Calculated properties

RhPtCuGa in F-43m; r2SCAN; density of states at the Fermi level 0.33 per eV per atom
Mn2AuN in P63/mmc; r2SCAN; formation energy from the elements -0.46 eV per atom
RbCu₂(CN)₃·H₂O in P2₁/c; r2SCAN+rVV10; energy separation between the two highest valence bands 0.00 eV
Na₄GaCl₅ in C2/m; r2SCAN shifted to the HSE06 gap; refractive index extrapolated to infinite wavelength 1.73; optical dielectric constant 3.00; n(589 nm) 1.77; long-wavelength refractive-index anisotropy 0.013; optical birefringence at 589 nm 0.013; reciprocal dispersive power 26